{"compound": "CaAlZr6N8", "space_group": "P3m1", "method": "r2SCAN", "bulk modulus B [GPa]": 226}
{"compound": "BeGa₄S₇", "space_group": "Imm2, No. 44", "method": "r2SCAN", "bulk modulus B [GPa]": 49}
{"compound": "AlCr₁₂Rh₇O₄₈", "space_group": "P1, No. 1", "method": "r2SCAN+U", "bulk modulus B [GPa]": 40}
{"compound": "Ti₄V₄Fe₁₅Si₉", "space_group": "R3m, No. 160", "method": "r2SCAN", "bulk modulus B [GPa]": 258}
{"compound": "Tl3MnO3", "space_group": "P-1", "method": "r2SCAN+U", "bulk modulus B [GPa]": 16}
{"compound": "K₃Lu(AsO₄)₂", "space_group": "P3̄m1, No. 164", "method": "r2SCAN+rVV10", "bulk modulus B [GPa]": 56}
{"compound": "Ag₂ZnGa", "space_group": "Pmm2, No. 25", "method": "r2SCAN+rVV10", "bulk modulus B [GPa]": 101}
{"compound": "osmium disulfide (OsS₂)", "space_group": "Pnnm, No. 58", "method": "r2SCAN", "bulk modulus B [GPa]": 182}
{"compound": "TlBi3Te2", "space_group": "P-3m1", "method": "r2SCAN+rVV10", "bulk modulus B [GPa]": 39}
{"compound": "InTa₂AsSe₂", "space_group": "P6̄m2, No. 187", "method": "r2SCAN+rVV10", "bulk modulus B [GPa]": 73}
{"compound": "ordered Hg₀.₅Cd₀.₂₅Zn₀.₂₅Se", "space_group": "P4̄2m, No. 111", "method": "r2SCAN", "bulk modulus B [GPa]": 54}
{"compound": "PbBi₃", "space_group": "C2/m, No. 12", "method": "r2SCAN+rVV10", "bulk modulus B [GPa]": 32}